Ru [No. 194], triangle-shaped islands containing 6 Ru adatoms each on a (0001) terrace, non-reconstructed, each a single atomic layer continuing the substrate stacking, 6×6 surface unit cell, one A-step terminated (square microfacets), one B-step terminated (triangular microfacets)
functional: RPBE on rescaled PBEsol geometries
remark: not checked against measurements; includes the corners and the periodic images
energy difference between A-step and B-step islands (E_A − E_B): 767 meV
energy difference between A-step and B-step islands (E_A − E_B) per atomic spacing of perimeter: 73.8 meV